Calculated properties

* Ba in 6 nm of Al6Ga16In14N36: HSE06 with charge correction, with the valence edge from PBE+U shifted to HSE06 defect level (VBM = 0) 1.141 eV